NaLi2BO3 in Imm2 | DFT (r2SCAN) | density: 2.44 g cm⁻³ | cohesive energy: 5.02 eV/atom [observed: NaLi2BO3 (P21/c): density = 2.32 g/cm³ (single crystal, calculated from the measured cell, X-ray diffraction)]
Li8As2Te in No. 71 | DFT (r2SCAN) | density: 3.04 g cm⁻³ | formation energy ΔEcp relative to the most competing phases: 32 meV/atom | cohesive energy: 2.77 eV/atom
ZnB2S4 in No. 82 | DFT (r2SCAN) | density: 3.25 g cm⁻³ | formation energy ΔEcp relative to the most competing phases: 34 meV/atom | cohesive energy: 4.27 eV/atom
FeCuLi2F6 in No. 1 | r²SCAN+U | density: 3.90 g cm⁻³ | formation energy ΔEcp relative to the most competing phases: 38 meV/atom
rorisite (calcium fluorochloride) | DFT (r2SCAN) | density: 3.06 g cm⁻³ | formation energy ΔEcp relative to the most competing phases: -28 meV/atom | cohesive energy: 4.94 eV/atom
ordered Sr0.5Ca0.5Ga3 in No. 119 | r²SCAN+rVV10 | density: 5.32 g cm⁻³ | cohesive energy: 3.30 eV/atom | DOS at the Fermi level: 0.255 per eV per atom
Ru3Zr3As2Se in No. 189 | DFT (r2SCAN) | density: 9.03 g cm⁻³ | formation energy ΔEcp relative to the most competing phases: 111 meV/atom | cohesive energy: 5.78 eV/atom | DOS at the Fermi level: 0.40 per eV per atom
Hg4Cl3 in C2/m | r²SCAN+rVV10 | density: 8.13 g cm⁻³ | formation energy ΔEcp relative to the most competing phases: 16 meV/atom | cohesive energy: 1.60 eV/atom
Sr2H6BI in No. 25 | DFT (r2SCAN) | density: 3.53 g cm⁻³ | formation energy ΔEcp relative to the most competing phases: 6 meV/atom | cohesive energy: 3.24 eV/atom
ThRhAlSi in Cmcm | DFT (r2SCAN) | density: 8.40 g cm⁻³ | cohesive energy: 5.86 eV/atom | DOS at the Fermi level: 0.654 per eV per atom
CdHfF6 in R-3 | DFT (r2SCAN) | density: 4.91 g cm⁻³
Pt2HgPb3 in P-6m2 | DFT-PBE | density: 12.83 g cm⁻³ | formation energy ΔEcp relative to the most competing phases: 37 meV/atom | cohesive energy: 3.48 eV/atom | DOS at the Fermi level: 0.54 per eV per atom
PdIrLi2 in No. 187 | DFT (r2SCAN) | density: 9.71 g cm⁻³ | formation energy ΔEcp relative to the most competing phases: 25 meV/atom | cohesive energy: 3.92 eV/atom | DOS at the Fermi level: 0.53 per eV per atom
SrOI2 in No. 160 | DFT (r2SCAN) | density: 4.58 g cm⁻³ | formation energy ΔEcp relative to the most competing phases: 106 meV/atom | cohesive energy: 3.36 eV/atom
Na5Li3Nb8O24 in R-3 | DFT (r2SCAN) | density: 4.30 g cm⁻³ | formation energy ΔEcp relative to the most competing phases: 16 meV/atom | cohesive energy: 5.99 eV/atom
HgTiO3 in C2/m | r²SCAN+D4 | density: 7.17 g cm⁻³ | formation energy ΔEcp relative to the most competing phases: 22 meV/atom